Simulation summary

amorphous In-Ga-Zn oxide (In:Ga:Zn = 3:1:2), O atom (bonded to 2 In and 1 Zn; 2.72 Å from the defect) at an O vacancy holding two H (charge 0; as two H on metals; the missing O was bonded to 2 In, 1 Ga and 1 Zn; nearest metals In at 2.1 Å, In at 2.1 Å, Ga at 2.3 Å, Zn at 2.8 Å and Ga at 3.3 Å) by r2SCAN (remark: such values missed their lab check; a learned potential made the glass; includes a lasting rearrangement of the glass) -> ¹⁷O C_Q 3.18 MHz, EFG asymmetry parameter η 0.77